Computed values

Crystal; Symmetry; Case; Method; Result
Ti₂RuNi₂Al₅; P4/mmm, tetragonal; Cd on the Al site (13-fold site), 1 in 20; BEEF-vdW; density of electronic states g(E) within roughly 0.4 eV on either side of the Fermi level 0.633 states/eV per atom
Ca₃Pt₇Zn₂; C2/m, monoclinic; neutral Pt vacancy (7-fold site), 36-atom cell; PBEsol; density of electronic states g(E) within roughly 0.4 eV on either side of the Fermi level 0.496 states/eV per atom
V3C2; R-3c; neutral H interstitial, 40-atom cell; PBEsol; density of electronic states g(E) within roughly 0.4 eV on either side of the Fermi level 0.560 states/eV per atom
LaZnAl; P4/nmm, tetragonal; Y on the La site, 25% Y; HSE06; density of electronic states g(E) within roughly 0.4 eV on either side of the Fermi level 0.646 states/eV per atom
Cu₆InO₈Cl; Fm3̄m, cubic; -; r2SCAN+D3(BJ)-ATM; density of electronic states g(E) within roughly 0.4 eV on either side of the Fermi level 0.460 states/eV per atom
Fe₂Ni₅; R3̄m, rhombohedral; Au on the Ni site (next to 12 Ni), 5% Au; PBEsol; "density of electronic states g(E) within roughly 0.4 eV on either side of the Fermi level 1.247 states/eV per atom; degree of spin polarisation around EF -45.05 %; net μ_spin per cell 31.37 Bohr magnetons; maximum site-projected spin moment 2.493 Bohr magnetons"
Hf₃Co₄Ge₂Si₂; C2/m, monoclinic; -; HSE06; density of electronic states g(E) within roughly 0.4 eV on either side of the Fermi level 0.348 states/eV per atom
Al₄Hf₂ZrC₆; R3̄m, rhombohedral; neutral interstitial H, 52-atom cell; BLYP; density of electronic states g(E) within roughly 0.4 eV on either side of the Fermi level 0.095 states/eV per atom
Ir3Si; I4/mcm; Rh substituting for Ir (13-fold site), 4.17% Rh; mBEEF; density of electronic states g(E) within roughly 0.4 eV on either side of the Fermi level 0.579 states/eV per atom
VZn₇; Fm3̄m, cubic; neutral Zn vacancy (next to 12 Zn), 32-atom cell; r2SCAN; "density of electronic states g(E) within roughly 0.4 eV on either side of the Fermi level 0.390 states/eV per atom; degree of spin polarisation around EF -14.01 %"
Sc3Si5; P31m; -; rMS-RPBEl; density of electronic states g(E) within roughly 0.4 eV on either side of the Fermi level 0.347 states/eV per atom
In₃N₂P; P3m1, trigonal; neutral In vacancy (site 6 of 6), 36-atom cell; PBEsol; density of electronic states g(E) within roughly 0.4 eV on either side of the Fermi level 0.323 states/eV per atom